Computed values

crystal & system & theory & remark & result \\
\hline
amorphous InGaZnO$_4$ cooled from the melt at 3 K/ps & In atom (bonded to 6 O at 2.10 to 2.24 Å), quenched structure 4, no defects & r2SCAN with semicore states & such values missed their lab check, which had only other elements; a learned potential made the glass; the sign means little, as η is near 1 & ¹¹⁵In quadrupolar coupling constant C_Q -146 MHz \\
one Ni atom on free-standing pristine monolayer 1H-WSe2, at 6% biaxial tension & - & rev-vdW-DF2 on r2SCAN+rVV10 geometries & the same calculation in r2SCAN+rVV10 missed its lab check & binding energy at the most stable site, relative to the free atom (positive = bound) 3.85 eV; ΔE$_{TS}$ for atom permeation, referenced to the gas-phase atom -3.08 eV \\